Calculated properties

Ge2SiN4 (space group Cc), neutral Si-on-Ge antisite (site 2 of 2), 28-atom cell, from the pure elements
functional: DFT (LDA)
remark: doubtful: it includes the strain energy of another functional's geometry
ΔEf: -1.99 eV

In5P2AsSb2 (space group Cm), neutral P vacancy (site 2 of 2), 30-atom cell, from the pure elements
functional: r2SCAN+D3(BJ)
remark: doubtful: it includes the strain energy of another functional's geometry
ΔEf: 2.75 eV

Ba3O9TaTi2 (space group P4/mmm), v_O^0 (site 4 of 4), 30-atom supercell, elemental reference states
functional: MACE-MPA-0 (machine-learned potential)
ΔEf: 5.98 eV

Ge3Ti5 (space group P63/mcm), v_Ti^0 (8-fold site), 32-atom host supercell, Ge-rich regime
functional: MACE-MPA-0 (machine-learned potential)
ΔEf: 1.25 eV

MoS2, neutral Mo vacancy in a sheet, 36-atom cell, S-rich
functional: DFT (PBEsol)
remark: doubtful: it includes the strain energy of another functional's geometry
ΔEf: 4.68 eV

S7SeSn4 (space group P1), Se_Sn^0 (site 3 of 4), 24-atom supercell, elemental reference states
functional: rev-vdW-DF2
ΔEf: 2.07 eV

NbS4Ta (space group P63/mmc), v_S^0 (next to 3 Ta), 36-atom supercell, elemental reference states
functional: PET-OMAD-S (machine-learned potential)
remark: doubtful: it includes the strain energy of another functional's geometry
ΔEf: 3.34 eV

MoS4Ta (space group P-3m1), v_S^0 (site 1 of 4), 36-atom supercell, elemental reference states
functional: PET-MAD-S 1.6 (machine-learned potential)
remark: doubtful: it includes the strain energy of another functional's geometry
ΔEf: 3.33 eV